| compound | symmetry | system | theory | remark | result |
|---|---|---|---|---|---|
| rhodium aluminum silicide (Rh₂AlSi) | Cmcm | - | DFT-r2SCAN | - | electric field gradient Vzz at Si -4.43 ×10²¹ V/m²; η of the EFG at Si 0.52 |
| MgCl2·10H2O | C2/m | - | r2SCAN+rVV10 | - | hydrostatic pressure coefficient of the energy gap 186 meV/GPa; theoretical slope of Eg versus the natural logarithm of volume -3.92 eV; theoretical volume deformation potential of the minimum direct band gap -3.44 eV; bulk modulus (K) 21.1 GPa |
| In5Sn2Bi5 | C2/m | - | r2SCAN+rVV10 | metallic, and in good metals electrons carry most of the heat | Pugh ratio (K/G) 7.30; longitudinal wave velocity 2.48 km/s; shear-wave speed cs 0.84 km/s; average elastic wave velocity vm 0.96 km/s; Debye characteristic temperature 93 K; minimum lattice thermal conductivity 0.25 W/mK |
| cerium plutonium iodide (CePu₃I₈) | C2/m | - | r2SCAN+rVV10 | - | average QTAIM charge of Ce 1.54 e; average QTAIM charge of Pu 1.40 e; average QTAIM charge of I -0.72 e |
| AuRuTe4 | P2/m | - | r2SCAN+rVV10 | - | imaginary dielectric function ε2 (interband only) at 0.5 eV 35; imaginary dielectric function ε2 (interband only) at 0.75 eV 23; imaginary dielectric function ε2 (interband only) at 1 eV 24; imaginary dielectric function ε2 (interband only) at 1.25 eV 25; imaginary dielectric function ε2 (interband only) at 1.5 eV 25; imaginary dielectric function ε2 (interband only) at 2 eV 19 |
| Ti₄CSb₂ | I4/mmm | - | DFT-r2SCAN | - | mass density 6.03 g/cm^3 |
| Ca₃SiO₄Cl₂ | P2₁/c | - | DFT-r2SCAN | - | single-crystal elastic constant C44 33.0 GPa; single-crystal elastic constant C55 29.0 GPa; single-crystal elastic constant C66 23.7 GPa; single-crystal elastic constant C15 1.9 GPa; single-crystal elastic constant C25 1.6 GPa; single-crystal elastic constant C35 -9.0 GPa |
| Li₂Nb₂OsIrGa₂ | P4̄m2 | recoil-free γ-ray resonance absorption by iridium-193 | DFT-r2SCAN | - | isomer shift at Ir nuclei with respect to a metallic Ir absorber 1.16 mm/s |
| Sr₂Au₄Zn₃Bi intermetallic | P4̄m2 | - | DFT-r2SCAN | - | formation energy -0.5 eV/atom |
| Y2AgGa9 | P4/mmm | - | DFT-r2SCAN | - | mean Bader atomic volume of yttrium 15.5 Å^3; mean Bader atomic volume of silver 18.2 Å^3; mean Bader atomic volume of gallium 19.4 Å^3 |
| RbTlTeSe₄ | Cm | - | r2SCAN+rVV10 | - | effective mass of holes at 5° to the c-axis 0.55 m0; hole effective mass along the b axis 0.75 m0; hole mass 5° off the bc-plane normal 1.6 m0 |
| francium holmium silver fluoride (Fr₂HoAgF₆) | Fm3̄m | - | DFT-r2SCAN | 4f levels left out | theoretical band gap 3.7 eV |
| SrLaCuSbO6 | Pc | - | DFT-r2SCAN | - | valence-band hole effective mass at an angle of 4° to the reciprocal axis c* 1.1 m0; hole effective mass along the b axis 3.4 m0; effective mass of holes at 4° to the a-axis 3.5 m0 |
| rubidium gadolinium cadmium telluride (RbGdCdTe₃) | Cmcm | - | r2SCAN+rVV10 | - | mh* (∥ a) 0.23 m0; hole effective mass along [001] 1.5 m0; hole effective mass along the b axis 1.9 m0 |
| RbK2CeBr6 | P21/c | - | r2SCAN+U | - | hull distance 30 meV per atom; mass density 3.33 g/cm^3 |
| C₃H₁₃CaO₁₁P | P2₁ | - | r2SCAN+rVV10 | - | mean Bader atomic volume of calcium 11.8 Å^3; mean Bader atomic volume of hydrogen 2.8 Å^3; mean Bader atomic volume of carbon 5.9 Å^3; mean Bader atomic volume of phosphorus 3.0 Å^3; mean Bader atomic volume of oxygen 17.2 Å^3 |